O diffusion along the coincidence interface of Rh(111) with O-terminated α-quartz SiO2(0001), 13:4 lattice match, 13.9° rotation, strains of -1.5% and -1.5% in SiO<sub>2</sub>
functional: r2SCAN
remark: this method missed its lab check; an idealized interface
migration barrier of the interstitial O (along [-101]): 1.67 eV
migration barrier of the interstitial O (along [1-21]): 1.67 eV

the reactant complex of the gas-phase protolysis Zn(C2H5)2 + HN(CH3)2 → Zn(N(CH3)2)(C2H5) + C2H6, singlet
functional: r2SCAN-D4//ωB97X-D3(BJ)
remark: not checked against measurements
enthalpy at 298 K relative to the separated reactants: -48.6 kJ/mol

α-AlF3(01-12) with one added AlF3 unit, reaction Al* + F* + Sn(acac)2(g) → Al(acac)* + SnF(acac)(g) at the added Al atom (originally bonded to 5 F), 1.92 nm² cell
functional: RPBE//r2SCAN+rVV10
remark: not checked against measurements; a state may be metastable
reaction energy of the ligand's uptake: -0.05 eV

C at the fcc Cu Σ9 (221)[1-10] symmetric tilt GB, substitutional solute on the Cu sublattice at the boundary plane, 0.77 nm²/solute
functional: r2SCAN
remark: this method missed its lab check
segregation energy from an interstitial site in bulk Cu (negative if bound): -0.06 eV

an isolated pair of neutral F and Tl atoms, lowest electronic state found, spin-unrestricted
functional: scalar-relativistic r2SCAN
expectation value of S² (1.2 Å apart): 0.00
expectation value of S² (1.3 Å apart): 0.00
expectation value of S² (1.4 Å apart): 0.00
expectation value of S² (1.5 Å apart): 0.00
expectation value of S² (1.6 Å apart): 0.00
expectation value of S² (1.8 Å apart): 0.00

gaseous HfCl4(OMe2), name: tetrachloro(dimethyl ether)hafnium
functional: B2GP-PLYP-D3(BJ)//ωB97X-D3(BJ)
remark: not checked against measurements
vertical ionization energy: 10.92 eV
adiabatic ionization energy: 9.78 eV
vertical electron affinity: 0.17 eV
adiabatic electron affinity: 0.60 eV
anion vertical detachment energy: 1.39 eV

TaAs (I41md), free-standing 0.52 nm thick (100) film, 3 atomic layers, 300 K, current along [001]
functional: PBEsol on rescaled r2SCAN geometries
remark: not checked against measurements
ballistic conductance per width (Fermi level shifted by -0.2 eV): 1.86 G₀/nm
ballistic conductance per width (Fermi level shifted by -0.1 eV): 1.59 G₀/nm
ballistic conductance per width (Fermi level shifted by +0.1 eV): 1.76 G₀/nm
ballistic conductance per width (Fermi level shifted by +0.2 eV): 1.52 G₀/nm

Mo(C<sub>2</sub>H<sub>4</sub>)Cl<sub>3</sub>* → MoCl<sub>3</sub>* + C<sub>2</sub>H<sub>4</sub>* on Mo(110)
functional: optB88-vdW//rev-vdW-DF2
remark: the same calculation in rev-vdW-DF2 missed its lab check; further bonds break past the saddle
activation barrier from the adsorbed reactant: 0.56 eV

In-terminated InP(001) capped with HfO<sub>2</sub>, model's 3 O atoms bonded to two Hf in the amorphous HfO2 in a stack
functional: PBEsol on HSE06 geometries
remark: atoms' shifts narrowly missed their lab check; one small model of the interface
mean initial-state O 1s binding-energy shift (relative to the mean line inside the amorphous HfO2): -0.50 eV
lowest initial-state O 1s binding-energy shift (relative to the mean line inside the amorphous HfO2): -0.76 eV
highest initial-state O 1s binding-energy shift (relative to the mean line inside the amorphous HfO2): -0.14 eV

a free-standing (010) film of 6 cation layers cut from monoclinic (P21/c) ZrO2, at -3% biaxial strain, bare
functional: r2SCAN+rVV10
remark: not checked against measurements
polar displacement of the cations relative to the anions in the film's middle (in-plane magnitude): 0.035 Å
polar displacement of the cations relative to the anions in the film's middle (out-of-plane magnitude): 0.000 Å

As substituting for Si at the Σ5 (210)[001] symmetric tilt grain boundary in diamond-cubic Si, most stable site, charge 0, one solute atom per 0.99 nm²
functional: r2SCAN
remark: a carrier is delocalized, so it depends on the cell's size
shortest As-Si distance from the solute: 2.38 Å
Voronoi volume of the As solute: 21.4 Å³

amorphous indium gallium oxide with an atomic In:Ga ratio of 1:2, Ga atom (bonded to 5 O; 3.69 Å from the defect) at an O vacancy holding one H (charge +1; as H on metal; the missing O was bonded to 1 In and 2 Ga; nearest metals Ga at 1.9 Å, Ga at 2.0 Å, In at 2.3 Å, In at 3.3 Å and Ga at 3.5 Å)
functional: r2SCAN
remark: not checked against measurements; a learned potential made the glass; without the cell's charged background, about 0.2 eV higher per unit of positive charge; with the core hole its sign may differ
initial-state Ga 1s binding-energy shift (relative to its element's mean in the defect-free film): 0.10 eV
initial-state Ga 1s binding-energy shift (relative to the same atom without the defect): 0.10 eV

dissociation of SiBrI<sub>3</sub>* into SiBrI<sub>2</sub>* and I* on Si-terminated hexagonal MoSi<sub>2</sub>(10-11)
functional: harmonic transition-state theory on RPBE//rev-vdW-DF2
remark: the reactant is unbound in this method, so this means little
log10 of the forward rate constant in s⁻¹ (200 °C): 6.9
log10 of the forward rate constant in s⁻¹ (300 °C): 8.0
log10 of the forward rate constant in s⁻¹ (400 °C): 8.7

α-quartz SiO<sub>2</sub>, point defect N<sub>i</sub>, total spin moment of 1 μB in the -2 charge state and 0 μB in the -3 charge state, with a metastable structure in the -3 charge state
functional: HSE06
remark: one charge is never the lowest (negative U); an unsure charge correction; such energies were too low in their lab check
vertical photoionization energy (electron release from charge -3): 3.24 eV
vertical emission energy if radiative (hole capture at charge -3): 4.58 eV

the gas-phase dissociative ionization e⁻ + HCOOMe → CH3OCO + H⁺ + 2 e⁻, parent molecule: methyl formate
functional: r2SCAN-D4//ωB97X-D3(BJ)
thermochemical threshold energy at 0 K: 17.64 eV

sublimation 1/2 Al2(C7H16NO2)2(Me)4(s) → AlC9H22NO2(g) (C7H16NO2 has SMILES COCCNCC(C)(C)[O-]), P-1 molecular crystal with 2 formula units in the primitive unit cell
functional: PBE0-D4//rev-vdW-DF2
remark: the same calculation in rev-vdW-DF2 missed its lab check on differences between like compounds
static sublimation energy (no vibrations): 125.7 kJ/mol
sublimation enthalpy at 298 K (estimated as the static energy minus 2RT): 120.8 kJ/mol